1. AuAg$_{4}$Sn in Amm2, No. 38: PBEsol lowest optical-branch frequency at the BZ center (negative for an imaginary mode) 57.60 cm^-1
2. AgMnSe$_{2}$ in R3m, No. 160, Ga$_\text{Mn}$, 1 in 7: PBEsol (remark: not the ground state) a 3.671 Å, unit cell dimension c 20.84 Å, average nearest-neighbor distance at the 6-coordinate dopant site 2.598 Å, per-atom volume change ΔV/V$_{0}$ -0.887 %
3. Rb2MnCu2Te4, (110) film, about 8 Å thick (on the ordered crystal's own axes), with S for the outermost Te: r2SCAN magnetic moment 0.33 μB/atom
4. Nb$_{2}$Pt$_{3}$S$_{8}$Se$_{2}$ in P-3m1, No. 164: GFN1-xTB (tight binding) (remark: doubtful: it relaxed to a cell whose proportions differ from the given one's by over 8%) DOS near E$_{F}$ (about ±0.4 eV) 0.810 states/eV per atom
5. Ba2Pd6BSb in C2/m, neutral B interstitial, 30-atom cell: r²SCAN+SOC (remark: doubtful: the average over energy may be far from the value at the Fermi level itself, and can even change the other way) DOS near E$_{F}$ (about ±0.4 eV) 0.450 states/eV per atom
6. Sn$_{3}$Pt$_{2}$S$_{8}$Se$_{2}$ in P3m1, No. 156, neutral Va$_\text{S}$ (site 3 of 8), 60-atom cell, from the pure elements: r²SCAN+D3(BJ) formation enthalpy 2.14 eV
7. Ta$_{5}$W$_{4}$ in I4/mmm, No. 139, (110) surface plane, 6.8 Å film: HISS electron work function 5.09 eV
8. Y$_{2}$MnNi$_{4}$P$_{3}$ in P-4m2, No. 115, neutral N$_\text{i}$, 40-atom cell: PBEsol DOS near E$_{F}$ (about ±0.4 eV) 0.577 states/eV per atom, spin polarization near E$_{F}$ 4.23 %, total magnetization of the cell 14.45 μB, largest atomic spin magnetic moment 3.051 μB
9. Cs$_{2}$RbMnO$_{4}$ in Imm2, No. 44, (100) surface plane, 15.7 Å film: r²SCAN+rVV10 (remark: doubtful: it includes the strain energy of another functional's geometry) surface energy per unit area 0.43 J/m2
10. Ti4Fe in I4/m, (100) surface, 7.1 Å film: LDA electron work function 3.46 eV
11. RbSr$_{2}$BiO$_{5}$ in Immm, No. 71, S$_\text{O}$ (6-fold site), 1 in 20: r2SCAN a 4.392 Å, b-axis length 6.461 Å, unit cell dimension c 11.49 Å, average nearest-neighbor distance at the 2-coordinate dopant site 2.492 Å, per-atom volume change ΔV/V$_{0}$ 5.059 %
12. La2Ag2SiSn in P3m1, (11-20) surface, 9.3 Å film: PBEsol ⟨d$_{NN}$⟩ 2.787 Å, vertical distance between the film's topmost and bottommost nuclei 7.494 Å, closest atom–atom distance 2.618 Å
13. MgNi6In5 in C2/m: LDA DOS near E$_{F}$ (about ±0.4 eV) 0.545 states/eV per atom
14. Fe$_{25}$Ir$_{2}$ in R3m, No. 160, far pair: PBEsol (remark: doubtful) closest separation of the Ir atom pair 4.234 Å
15. Au$_{14}$ZnIn in P4/mmm, No. 123: mBEEF DOS near E$_{F}$ (about ±0.4 eV) 0.309 states/eV per atom
16. ZnCdO2 in Cm: HSE06 mixing energy relative to ZnO and CdO in the P63mc structure 9.962 meV/atom
17. Sr$_{2}$Ag$_{4}$ZnAl$_{3}$ in P-4m2, No. 115: r²SCAN+D3(BJ)-ATM+SOC DOS near E$_{F}$ (about ±0.4 eV) 0.505 states/eV per atom
18. Ca2RuRh3Si4 in P-4m2, neutral Ca vacancy, 30-atom cell, from the pure elements: r2SCAN formation enthalpy 3.70 eV
19. LaAgZn$_{2}$ in Fm-3m, No. 225, (110) surface plane, 4.8 Å film: r2SCAN surface energy per unit area 0.84 J/m2
20. CuIn$_{2}$S$_{2}$Se$_{2}$ in C2, No. 5: r²SCAN+D3(BJ)-ATM DOS near E$_{F}$ (about ±0.4 eV) 0.664 states/eV per atom
21. Hf$_{2}$Sn in I4/mmm, No. 139, (001) surface plane, 14.4 Å film: r2SCAN ⟨d$_{NN}$⟩ 3.012 Å, vertical distance between the film's topmost and bottommost nuclei 12.61 Å, closest atom–atom distance 2.998 Å
22. ZrTi$_{3}$C$_{2}$Se$_{2}$ in P3m1, No. 156, neutral Se$_\text{i}$, 32-atom cell, from the pure elements: PBEsol formation enthalpy 6.36 eV
23. MgHfAl$_{2}$ in P4/mmm, No. 123, neutral Mg$_\text{Hf}$, 32-atom cell, from the pure elements: HSE06 (remark: doubtful: it includes the strain energy of another functional's geometry) formation enthalpy 1.48 eV
24. HfNiGe in F-43m, No. 216, (110) surface plane, 10.2 Å film: r2SCAN surface energy per unit area 2.39 J/m2
25. YPdZnGe$_{2}$ in I-4m2, No. 119, Li$_\text{Pd}$, 1 in 5: r²SCAN+SOC substitution energy E$_{sub}$ 0.55 eV
26. MgZn$_{5}$S$_{5}$Se in P3m1, No. 156, neutral Zn$_\text{Mg}$, 48-atom cell: HSE06 calculated largest gap near E$_{F}$ 2.679 eV, calculated ε(lowest unoccupied) − ε(highest occupied) 2.679 eV
27. Ga3Al5P8 in Amm2, Sn substituting for Ga (site 2 of 2), 1 in 6: r²SCAN+D3(BJ)-ATM+SOC (remark: doubtful) substitution energy E$_{sub}$ 1.98 eV
28. MoPd$_{9}$Ag$_{2}$ in P4/mmm, No. 123, neutral Va$_\text{Pd}$ (site 1 of 4), 24-atom cell: r2SCAN DOS near E$_{F}$ (about ±0.4 eV) 0.900 states/eV per atom
29. W$_{2}$Mo$_{5}$ in I4/mmm, No. 139: EAM (force field) (remark: without LO-TO splitting) highest optical phonon frequency at Γ 248 cm^-1
30. La2ScTiO6 in P21/c: r2SCAN largest atomic spin magnetic moment 0.651 μB
31. Al5PSb4 in R3m, (11-20) surface, 8.5 Å film: r2SCAN electron affinity χ 4.11 eV
32. ScV$_{2}$B$_{6}$ in P6/mmm, No. 191, Mn$_\text{V}$, 1 in 12: PBEsol substitution energy E$_{sub}$ 1.72 eV